Calculated properties

When trigonal ordered Sn₀.₅Ge₀.₂₅Si₀.₂₅ (P3m1) (uniaxially strained by +3% along [0001], zero transverse strain) is calculated with PBE, the DOS within ~0.2 eV of E_F is 0.270 states/eV per atom and the longitudinal stress in uniaxial tension (+) or compression (−) is 2.754 GPa.

When rhombohedral ordered Si₀.₅Ge₀.₁₂₅Sn₀.₃₇₅ (R3m) (-1.6% biaxial strain parallel to (0001)) is calculated with PBEsol, the DOS within ~0.2 eV of E_F is 0.209 states/eV per atom, the E(ε) − E(0) is 5.687 meV/atom and the avg. in-plane stress (+ = tension) is -2.059 GPa.

We ran PBE on a sheet of TaSTe (+2% biaxial strain in its plane) and found that its DOS within ~0.2 eV of E_F is 0.784 states/eV per atom, its E(ε) − E(0) is 7.646 meV/atom and its average in-plane stress (tensile positive) is 1.732 N/m.

When Au (Fm-3m) is calculated with LAK, the DOS within ~0.2 eV of E_F is 0.280 states/eV per atom and the avg. Fermi velocity v_F is 14.26 10⁵ m/s.

When PbSiGe2 (R3m) (on the lattice of SnSiGe2) is calculated with PBE, the DOS within ~0.2 eV of E_F is 0.123 states/eV per atom.

We ran r2SCAN on ScTaNb2Mn2 (Imm2) (at 15 GPa) and found that its DOS within ~0.2 eV of E_F is 0.626 states/eV per atom.

When silver (uniaxially strained by +3% along [110], zero transverse strain) is calculated with PBEsol, the DOS within ~0.2 eV of E_F is 0.270 states/eV per atom, the avg. Fermi velocity v_F is 14.01 10⁵ m/s and the longitudinal stress in uniaxial tension (+) or compression (−) is 3.769 GPa.

When rhombohedral Mn₃FeGe₄ (R3) (at a pressure of 4 GPa) is calculated with PBE, the DOS within ~0.2 eV of E_F is 0.530 states/eV per atom, the spin polarization ratio near the Fermi energy is -50.10 % and the maximum atom-resolved spin moment is 2.005 μB.

When bct tin (I4/mmm) (-3.6% uniaxial strain parallel to [100]) is calculated with SCAN, the DOS within ~0.2 eV of E_F is 0.512 states/eV per atom, the avg. Fermi velocity v_F is 15.90 10⁵ m/s and the longitudinal stress in uniaxial tension (+) or compression (−) is -1.357 GPa.

When stannite CFTS (+4.5% uniaxial strain parallel to [110]) is calculated with LDA, the DOS within ~0.2 eV of E_F is 0.452 states/eV per atom, the spin polarization ratio near the Fermi energy is -31.89 %, the maximum atom-resolved spin moment is 2.792 μB, the E(ε) − E(0) is 7.855 meV/atom and the longitudinal stress in uniaxial tension (+) or compression (−) is 2.983 GPa.

We ran rSCAN on trigonal Ga₃As₂Sb (P3m1) (with the lattice vectors of In₃As₂Sb) and found that its DOS within ~0.2 eV of E_F is 0.044 states/eV per atom.

We ran PBE on orthorhombic CePtSi₂ (Cmcm) (remark: doubtful) and found that its DOS within ~0.2 eV of E_F is 1.448 states/eV per atom.

We ran LDA on Au2PdPbO4 (I-4m2) and found that its DOS within ~0.2 eV of E_F is 0.362 states/eV per atom.

When monoclinic Mo₂Ni₃Ag₃ (Pm) is calculated with PBE, the DOS within ~0.2 eV of E_F is 0.840 states/eV per atom.

We ran r2SCAN on orthorhombic PdNiGe (Amm2) and found that its DOS within ~0.2 eV of E_F is 0.256 states/eV per atom.

We ran PBE on hexagonal WReS₂Te₂ (P6̄m2) and found that its DOS within ~0.2 eV of E_F is 0.407 states/eV per atom.

We ran PBE on cubic K₂AuMnF₆ (Fm3̄m) (with the lattice vectors of K₂AgMnF₆) and found that its DOS within ~0.2 eV of E_F is 0.137 states/eV per atom, its spin polarization ratio near the Fermi energy is 100 % and its maximum atom-resolved spin moment is 3.714 μB.

We ran LDA on trigonal Co₅Ni₂Cu (P3m1) and found that its DOS within ~0.2 eV of E_F is 0.963 states/eV per atom, its spin polarization ratio near the Fermi energy is -58.22 % and its maximum atom-resolved spin moment is 1.571 μB.

We ran r2SCAN on Ge4C (I-4m2) and found that its DOS within ~0.2 eV of E_F is 0.039 states/eV per atom.

When fluorite-type cobalt disilicide (Fm3̄m) (+1% uniaxial strain parallel to [111]) is calculated with PBE, the DOS within ~0.2 eV of E_F is 0.354 states/eV per atom, the avg. Fermi velocity v_F is 7.280 10⁵ m/s, the E(ε) − E(0) is 0.885 meV/atom and the longitudinal stress in uniaxial tension (+) or compression (−) is 2.238 GPa.

We ran PBE on trigonal HfZrTiN₃ (P3m1) (+2.25% equibiaxial strain in (0001), other strain components zero) and found that its DOS within ~0.2 eV of E_F is 0.366 states/eV per atom.

We ran r2SCAN on monoclinic Nb₂W₅ (C2/m) (uniaxially strained by +2% along [100], zero transverse strain) and found that its DOS within ~0.2 eV of E_F is 0.416 states/eV per atom, its E(ε) − E(0) is 8.355 meV/atom and its longitudinal stress in uniaxial tension (+) or compression (−) is 7.752 GPa.

When tetragonal MgCu₂ (I4/mmm) is calculated with PBE+D3, the DOS within ~0.2 eV of E_F is 0.332 states/eV per atom and the avg. Fermi velocity v_F is 9.991 10⁵ m/s.

We ran r2SCAN on rhombohedral HgPbO₃ (R32) (+1% biaxial strain parallel to (0001)) (remark: doubtful) and found that its DOS within ~0.2 eV of E_F is 0.091 states/eV per atom.